First-principles data

At the RPBE//rev-vdW-DF2 level, the surface dissociation step CoH(PF$_{3}$)$_{3}$* + * → Co(PF$_{3}$)$_{3}$* + H* on Co/Si-terminated CoSi(100) (remark: this method puts whole depositions too far uphill) shows an energy of reaction with all species adsorbed separately of 0.17 eV. At the r2SCAN+rVV10//rev-vdW-DF2 level, the reaction AlH(acac)* → Al(acac)* + H* on Al/Sc-terminated Al3Sc(111) (acac: acetylacetonate) (remark: this method puts whole depositions too far uphill) shows an energy of reaction with all species adsorbed separately of -0.07 eV. At the rev-vdW-DF2 level, the reaction Co(CO)* → Co* + CO* on Si-terminated CoSi2(111) precovered with 16.1 Si per nm² (periodic surface cell of 1.12 square nanometres) (remark: this method puts whole depositions too far uphill) shows an energy of reaction with all species adsorbed separately of 1.77 eV. According to rev-vdW-DF2//r2SCAN+rVV10, the reaction Ru(tmm)(CO)3 → Ru(tmm)(CO)2* + CO* (Ru(tmm)(CO)3 = tricarbonyl(trimethylenemethane)ruthenium) at a full inhibitor layer of butanal (bound by butanal → C4H7O* + ½ H2; 5.6 per nm²) on clean TiN(100) (1.78 nm² periodic slab model) (remark: not checked against measurements; the inhibitors move aside, over an unknown barrier) has a ΔE, separated reactants → adsorbed products of 1.08 eV.